DFT results

Q: What does PBEsol give for Cu at the Mg position in chalcopyrite MgGeP2 (1 in 10)?
A: The substitution energy is 1.5 eV.

Task: estimate the SevenNet-0 (machine-learned potential) result for Gd at the Ti position in rock-salt TiN (1 in 16).
Answer: substitution energy 1.9 eV

Q: What does MS-B86bl give for Fe substituting for Co (site 1 of 2) in Co3NiSi8 [P4/mmm] (1 in 12) (remark: doubtful: it includes the strain energy of another functional's geometry)?
A: The substitution energy is 0.7 eV.

Task: estimate the optB88-vdW result for Se substituting for Te (site 2 of 5) in Pt4S3Te5 [P3m1] (1 in 20) (remark: doubtful: it includes the strain energy of another functional's geometry).
Answer: substitution energy -0.1 eV

Q: What does r2SCAN give for Sr at the Ba position in orthorhombic In4AuPd3Ba2 [C222] (1 in 6) (remark: doubtful: it includes the strain energy of another functional's geometry)?
A: The substitution energy is 0.1 eV.

Task: estimate the AM05 result for Cd at the Ga position in tetragonal GaZnHf4 [P4/mcc] (1 in 4) (remark: doubtful: it includes the strain energy of another functional's geometry).
Answer: substitution energy 1.9 eV

Task: estimate the PBEsol result for Fe substituting for Ni in 2H-BaNiO3 [P63/mmc] (1 in 6).
Answer: substitution energy -1.5 eV

Q: What does PET-OMAD-S (machine-learned potential) give for Cd at the Ca position in tetragonal Pt3Sc2Ca [P4/mmm] (1 in 4)?
A: The substitution energy is 0.8 eV.

Q: What does r2SCAN+D3(BJ) give for Pt at the Zr position in ferroelectric orthorhombic ZrO2 (1 in 16)?
A: The substitution energy is 10.4 eV.

Q: What does r2SCAN give for Hf substituting for Sc (12-fold site) in Sc6ZnTe2 [P-62m] (1 in 18)?
A: The substitution energy is 0.3 eV.

Q: What does r2SCAN+SOC give for Hf at the Ta position (next to 7 Al, 5 Cu, 1 Ta and 3 W) in monoclinic Al4Cu4WTa3 [Cm] (1 in 9) (remark: doubtful: it includes the strain energy of another functional's geometry)?
A: The substitution energy is -0.2 eV.

Q: What does r2SCAN+D3(BJ)-ATM+SOC give for Nb substituting for Hf in Ba2LaHfO6 [C2/m] (1 in 4) (remark: doubtful: it includes the strain energy of another functional's geometry)?
A: The substitution energy is -0.8 eV.

Q: What does MACE-MPA-0 (machine-learned potential) give for Sb at the Mg position in hexagonal MgCN2 [P63/mmc] (1 in 18)?
A: The substitution energy is 3.5 eV.

Q: What does r2SCAN+SOC give for Sr at the Ca position (8-fold site) in tetragonal Ag5MgCa4 [P4/mmm] (1 in 16) (remark: doubtful: it includes the strain energy of another functional's geometry)?
A: The substitution energy is 0.2 eV.

Task: estimate the MACE-MPA-0 (machine-learned potential) result for Sn at the Al position in tetragonal AlIr3V2 [P4/mmm] (1 in 4).
Answer: substitution energy 2.4 eV

Q: What does r2SCAN give for Pb substituting for Bi in PtPdAuBi [F-43m] (1 in 8)?
A: The substitution energy is -0.2 eV.

Q: What does HSE06 give for Al substituting for Zn (site 4 of 4) in Ir3Zn7 [P-1] (1 in 21)?
A: The substitution energy is -0.6 eV.

Task: estimate the r2SCAN+SOC result for As at the P position (site 2 of 3) in monoclinic CuSi2P3 [Cc] (1 in 18) (remark: doubtful: it includes the strain energy of another functional's geometry).
Answer: substitution energy 0.3 eV

Q: What does r2SCAN+D3(BJ) give for Au substituting for Sb (3-fold site) in Sb2AsS2 [C2/m] (1 in 12)?
A: The substitution energy is 1.7 eV.

Q: What does rMS-RPBEl give for Se at the Te position in rhombohedral Ca3NTe [R-3m] (1 in 7) (remark: doubtful: it includes the strain energy of another functional's geometry)?
A: The substitution energy is 0.0 eV.

Task: estimate the HSE06 result for Pb substituting for Mo in 2H-MoTe2 [P63/mmc] (1 in 8) (remark: doubtful: it includes the strain energy of another functional's geometry).
Answer: substitution energy 3.9 eV

Q: What does BEEF-vdW give for O substituting for C (site 2 of 3) in Ti6C5F [C2/m] (1 in 20) (remark: doubtful: it includes the strain energy of another functional's geometry)?
A: The substitution energy is -3.4 eV.

Q: What does PBEsol give for Ga at the Zn position (site 1 of 3) in tetragonal Zn5Pd4Rh [P4/mmm] (1 in 20)?
A: The substitution energy is -0.1 eV.

Task: estimate the r2SCAN result for In at the Cu position in β-CuCNS [P63mc] (1 in 18).
Answer: substitution energy 0.8 eV

Task: estimate the vdW-DF2 result for Ru at the Nb position in orthorhombic Nb2BaO6 [Pbam] (1 in 8) (remark: doubtful: it includes the strain energy of another functional's geometry).
Answer: substitution energy 7.2 eV

Q: What does PBEsol give for Pb at the Si position in tetragonal Al4IrCaSi2 [P4/mmm] (1 in 8)?
A: The substitution energy is 1.2 eV.

Q: What does SevenNet-l3i5+D3(BJ) (machine-learned potential) give for P at the S position (site 5 of 5) in trigonal Zr2Hf2S5Se3 [P3m1] (1 in 15)?
A: The substitution energy is 2.3 eV.

Task: estimate the PBEsol result for Ag substituting for Ni in Hf2TiNi4Si4 [Immm] (1 in 12).
Answer: substitution energy 2.1 eV

Task: estimate the rev-vdW-DF2 result for Nb substituting for Zr in ZrNi4P2 [P42/mnm] (1 in 4) (remark: doubtful: it includes the strain energy of another functional's geometry).
Answer: substitution energy 1.4 eV

Task: estimate the HSE06 result for Bi at the Sn position in chalcopyrite SnZnAs2 (1 in 8) (remark: doubtful: it includes the strain energy of another functional's geometry).
Answer: substitution energy 1.3 eV

Q: What does r2SCAN give for Cd at the Zr position in cubic Zn3Zr3N [Fd-3m] (1 in 12)?
A: The substitution energy is 2.2 eV.

Task: estimate the PBEsol result for O at the C position (site 1 of 2) in rhombohedral Hf8C4N [R-3m] (1 in 8).
Answer: substitution energy -3.5 eV